Crystal & Case & Theory & Remark & Energy of the transition state relative to the gas-phase reactant [eV] \\
\hline
reaction (CH3)3CNH2* → CH3C(CH2)(CH3)NH2* + H* on Ru(0001) precovered with 1.3 COD per nm² & 1.59 nm² cell, cod: 1,5-cyclooctadiene & r²SCAN+rVV10//rev-vdW-DF2 & the same calculation in rev-vdW-DF2 missed its lab check on clean surfaces' barriers; any barrier to entering the layer is left out & -0.69 \\
the reaction HCHO* → CH2* + O* on Mo(110) precovered with 2.9 (CH3)3CN per nm² & 1.75 nm² cell & optB88-vdW//rev-vdW-DF2 & the same calculation in rev-vdW-DF2 missed its lab check on clean surfaces' barriers; any barrier to entering the layer is left out & -1.68 \\